Computed values

Calculations on the reaction [C5H8O2]H* + RuO4 → [C5H8O2]ORuO2(OH)* at a full inhibitor layer of pivalic acid (bound by tBuCOOH + OH* → C5H9O2* + H2O; 0.7 per nm²) on SiOCH, modeled as methylated amorphous SiO2 with 2.8 Si-CH3 and 1.4 OH per nm² (1.45 nm² cell) with r2SCAN+rVV10 (remark: one patch of a glass that a learned potential made; the slab may have a lower form) yield a Bader partial charge on the reacting C atom in the transition-state structure of -0.07 e and a Bader partial charge on the reacting H atom in the transition-state structure of 0.43 e.
With r2SCAN+rVV10, we obtain for the reaction Hf(MeCp)2Me(OMe) → C14H19HfO* + H* (by C-H scission; Hf(MeCp)2Me(OMe) = methoxo(methyl)bis(methylcyclopentadienyl)hafnium) at a full inhibitor layer of 3-hexyne (bound by hexyne → C6H9* + ½ H2; 3.2 per nm²) on bare Ru(0001) (1.57 nm² cell) a Bader partial charge on the reacting C atom in the transition-state structure of 0.48 e and a Bader partial charge on the reacting H atom in the transition-state structure of -0.13 e.
Calculations on the etch step CH3F(g) → CH3 (on 1 Pd) + F (on 3 Pd) (CH3F breaking its C-F bond) on Pd (111) surface, no adsorbates (1.05 nm² cell) with r2SCAN+rVV10 (remark: r2SCAN+rVV10's magnetism here may be an artefact) yield a net Bader charge on the reacting C atom at the saddle point of 0.08 e and a net Bader charge on the reacting F atom at the saddle point of -0.59 e.
With r2SCAN+rVV10, we obtain for the reaction CHO2* → H* + CO2 at a full inhibitor layer of HCOOH (bound by HCOOH → CHO2* + ½ H2; 7.4 per nm²) on bare W(110) slab (1.48 nm² cell) a Bader partial charge on the reacting C atom in the transition-state structure of 1.57 e and a Bader partial charge on the reacting H atom in the transition-state structure of -0.18 e.
With r2SCAN+rVV10, we obtain for the reaction Hf(NEtMe)4 → C12H31HfN4* + H* (by C-H scission; Hf(NEtMe)4 = tetrakis(ethylmethylamido)hafnium) on bare Cu(111) slab (1.48 nm² cell) a Bader partial charge on the reacting C atom in the transition-state structure of 0.56 e and a Bader partial charge on the reacting H atom in the transition-state structure of -0.22 e.
With r2SCAN+rVV10, we obtain for the reaction EtOH → C2H5O* + H* (by C-H scission; EtOH = ethanol) on bare Pt(111) slab (1.07 nm² cell) (remark: its electronic state is in doubt) a Bader partial charge on the reacting C atom in the transition-state structure of 0.60 e and a Bader partial charge on the reacting H atom in the transition-state structure of 0.03 e.
Calculations on the reaction C-H* + HfCl4 → C-HfCl3* + HCl (ligand exchange on a hydrogen-ended surface) on diamond(111), with one H on each top C atom (0.88 nm² cell) with r2SCAN+rVV10 yield a q_Bader of the reacting C atom at the TS of -0.43 e, a q_Bader of the reacting H atom at the TS of 0.29 e, a q_Bader of the reacting Hf atom at the TS of 2.34 e and a q_Bader of the reacting Cl atom at the TS of -0.36 e.